DFT results

## CdTe [F-43m, no. 216], coherent twin interface on the (111) plane, rotational twin, out-of-plane strain of −3%, with the work done against the resulting stress, held constant, included, one boundary per 36 Å
HSE06 on r2SCAN geometries results
remark: not checked against measurements
calculated band gap without the fault: 1.503 eV

## BN [F-43m, no. 216], coherent twin interface on the (111) plane, ortho-twin, ε∥ = −2% (biaxial), boundary spacing 36 Å
HSE06 on r2SCAN geometries results
remark: not checked against measurements
calculated band gap without the fault: 5.782 eV

## ZnS [F-43m, no. 216], coherent twin interface on the (111) plane, ortho-twin, ε∥ = −2% (biaxial), boundary spacing 34 Å
HSE06 on r2SCAN geometries results
remark: not checked against measurements
calculated band gap without the fault: 3.410 eV

## AlSb [F-43m], antiphase boundary on (110), under 3% compressive strain along the plane's normal, counting the work against that constant stress, repeated every 30 Å
TASK on r2SCAN geometries results
remark: not checked against measurements
calculated band gap without the fault: 1.869 eV